First-principles data

r2SCAN gives a film of YTe on β-Ga2O3 (-201) an areal energy density of the interface of -3.30 J/m2. r2SCAN predicts that VGe2 on AlN(000-1) has an areal energy density of the interface of 2.32 J/m2. r2SCAN predicts that a film of Pt2Si on Si (001) has an areal energy density of the interface of 0.64 J/m2. r2SCAN predicts that TiSi2 on Si(111), with segregated Sb has an areal energy density of the interface of 1.36 J/m2. r2SCAN predicts that WRh3 on ZnO(0001) has an areal energy density of the interface of 2.00 J/m2. r2SCAN predicts that a film of PdSi on Si (110), with interfacial Zr has an areal energy density of the interface of 0.57 J/m2. r2SCAN gives a film of Cr3Si on BAs (110) an areal energy density of the interface of 2.14 J/m2. r2SCAN gives a film of NbNi3 on AlGaN2 (0001) an areal energy density of the interface of 2.09 J/m2. r2SCAN predicts that a film of Dy on BeTe (001) has an areal energy density of the interface of -1.38 J/m2. r2SCAN gives a film of Ni2Si on Si (111), with interfacial Zr an areal energy density of the interface of 0.33 J/m2. r2SCAN predicts that a film of HfRu on c-BN (110) has an areal energy density of the interface of 3.22 J/m2. r2SCAN predicts that a film of Lu3Si5 on Si (001), with interfacial Cl has an areal energy density of the interface of 0.55 J/m2. r2SCAN predicts that a film of Lu on GaAs (110) has an areal energy density of the interface of -2.81 J/m2. r2SCAN predicts that a film of YZn3 on diamond (001) has an areal energy density of the interface of 3.93 J/m2. r2SCAN gives a film of Sc3RuC4 on GaP (001) an areal energy density of the interface of -0.25 J/m2. r2SCAN gives a film of TiN on ZnO (000-1) an areal energy density of the interface of -1.01 J/m2. r2SCAN predicts that NbGa3 on 3C-SiC(110) has an areal energy density of the interface of 2.44 J/m2. r2SCAN gives a film of V3Pd on AlN (10-10) an areal energy density of the interface of 1.83 J/m2. r2SCAN gives a film of ScIn3 on 6H-SiC (0001) an areal energy density of the interface of 1.21 J/m2. r2SCAN predicts that a film of WC on β-Ga2O3 (100) has an areal energy density of the interface of 2.04 J/m2. r2SCAN gives K on 6H-SiC(0001) an areal energy density of the interface of 2.16 J/m2. r2SCAN gives a film of NbIr3 on Ga2AsSb (110) an areal energy density of the interface of 1.23 J/m2. r2SCAN predicts that a film of Pt3Ga on ZnO (0001) has an areal energy density of the interface of 0.90 J/m2. r2SCAN predicts that a film of NbSi2 on AlAs (001) has an areal energy density of the interface of 1.60 J/m2.